Calculated properties

* BiSbSe3 (space group Pmn2_1), 2D sheet, 2L: HSE06+D3(BJ) theoretical Eg 1.25 eV
* ZrTeSe4 (space group C2/m), 2D sheet, 1-layer-thick film: rVV10 E_f -0.52 eV atom⁻¹
* AgAu3Sb4Te4 (space group Cm): r2SCAN mean atomic volume 28.5 Å³/atom
* ZrNbVGe6 (space group P2): HSE06 E_f -0.37 eV atom⁻¹
* SrCuCo2F8 (space group Cmmm), (010) surface, 3.6 Å film: r2SCAN+rVV10 largest atomic spin magnetic moment 2.805 Bohr magnetons
* MgLiBN2 (space group I-4m2), (100) surface plane, slab thickness = 7.6 Å: revTPSS conduction band minimum below the vacuum level 2.03 eV
* H6AlO4Br (space group C2/c), Cl substituting for Br, 1 in 4: r2SCAN energy of substitution -0.30 eV
* Al3V2 (space group P4_132), (001) surface plane, slab thickness = 8.3 Å: r2SCAN electronic density of states near the Fermi level (within about 0.2 eV) 0.815 states/eV per atom
* AgF2, thin film exposing the (010) face, ~11 Å thick, outermost F replaced by Br: HSE06 theoretical Eg 0.00 eV
* TlScK2Cl6 (space group R3): HSE06 theoretical widest band gap in the vicinity of the Fermi level 4.768 eV, theoretical energy gap between occupied and unoccupied states 4.768 eV
* La2ZnGa2 (space group C2/m): r2SCAN+SOC electronic density of states near the Fermi level (within about 0.2 eV) 0.497 states/eV per atom
* Ga2Ca2O5 (space group Ima2): PBEsol theoretical widest band gap in the vicinity of the Fermi level 2.349 eV, theoretical energy gap between occupied and unoccupied states 2.349 eV
* BeCsBr3 (space group R3m), neutral cesium vacancy, 35-atom supercell, elemental reference states: HSE06 (remark: doubtful: it includes the strain energy of another functional's geometry) defect formation enthalpy ΔHf 5.74 eV
* CaCsSbBr6 (space group P312): r2SCAN+SOC (remark: doubtful: it includes the strain energy of another functional's geometry) E_f -1.66 eV atom⁻¹
* CaSrPI (space group R3m): BLYP (remark: doubtful: it includes the strain energy of another functional's geometry) E_f -1.55 eV atom⁻¹
* TiMnF6 (space group R-3), neutral fluorine vacancy, supercell of 32 atoms: HSE06 theoretical widest band gap in the vicinity of the Fermi level 1.756 eV, theoretical energy gap between occupied and unoccupied states 0.740 eV, total spin moment per cell 21 Bohr magnetons, largest atomic spin magnetic moment 4.442 Bohr magnetons
* ZnCd4S4Se (space group Cm), neutral sulfur vacancy (site 3 of 4), supercell of 30 atoms: r2SCAN avg. 1NN radial relaxation around the defect (+ outward, − inward) -0.312 angstrom, maximum host-atom displacement 0.491 angstrom
* CuPt7 (space group Fm-3m), substitutional magnesium on the platinum site (next to 2 Cu and 10 Pt), substituted fraction x = 1/28: r2SCAN+SOC electronic density of states near the Fermi level (within about 0.4 eV) 0.989 states/eV per atom
* TiNaCsO3 (space group Cmcm), substitutional gallium on the titanium site, substituted fraction x = 1/8: DD-RSH-CAM (remark: doubtful) theoretical widest band gap in the vicinity of the Fermi level 4.544 eV
* ordered Hf0.8Zr0.2S2 (space group C2/m), substitutional arsenic on the sulfur site (site 1 of 5), doped with 5% arsenic: rev-vdW-DF2 (remark: doubtful) total spin moment per cell 0.224 Bohr magnetons, largest atomic spin magnetic moment 0.055 Bohr magnetons
* W2NbGe2Si4 (space group I4mm): BLYP (remark: doubtful: it includes the strain energy of another functional's geometry) E_f 0.13 eV atom⁻¹
* PtTa (space group P4/nmm): r2SCAN+D3(BJ) electronic density of states near the Fermi level (within about 0.2 eV) 0.427 states/eV per atom, mean magnitude of the group velocity on the Fermi surface 5.638 10⁵ m/s
* rutile WO2 (space group P42/mnm), S substituting for O, 6.25% S: r2SCAN (remark: doubtful: the cells may differ in a second way, such as a distortion that only some of them made, so their differences needn't come from the stated change) electronic density of states near the Fermi level (within about 0.4 eV) 0.291 states/eV per atom
* MoV2Nb8, thin film exposing the (100) face, roughly 8 angstroms thick, using the ordered phase's crystallographic axes, outermost vanadium atoms replaced by tungsten: HSE06 WF 4.09 eV
* AlVF5 (space group Immm), (001) surface plane, slab thickness = 7.6 Å: PBEsol net spin moment 0.43 μB per atom
* ZrHfAs2S2 (space group Imm2), (100) surface plane, slab thickness = 3.6 Å: HSE06 ionization potential 3.91 eV
* Al3GaP3Sb (space group P3m1), substitutional zinc on the gallium site, substituted fraction x = 1/4: LDA (remark: doubtful) total spin moment per cell 0.000 Bohr magnetons, largest atomic spin magnetic moment 0.000 Bohr magnetons
* ordered ZrSe1.5Te0.5 (space group C2/m): r2SCAN+rVV10 theoretical energy gap between occupied and unoccupied states 0.107 eV
* ZrHf3S5Te3 (space group Pm), neutral sulfur vacancy (site 1 of 5), 24-atom supercell, elemental reference states: r2SCAN+D3(BJ) defect formation enthalpy ΔHf 4.66 eV
* In3PAs2 (space group P2_1), neutral arsenic vacancy (site 2 of 2), 24-atom supercell, elemental reference states: r2SCAN defect formation enthalpy ΔHf 2.74 eV
* Pt3MnO6 (space group Cmmm), neutral oxygen vacancy (4-fold site), supercell of 30 atoms: HSEsol (remark: not the ground state) theoretical widest band gap in the vicinity of the Fermi level 0.262 eV, theoretical energy gap between occupied and unoccupied states 0.262 eV, total spin moment per cell 13 Bohr magnetons, largest atomic spin magnetic moment 4.342 Bohr magnetons
* NiPt3Fe4 (space group C2/m): SevenNet-0 (machine-learned potential) bulk elastic modulus 101 GPa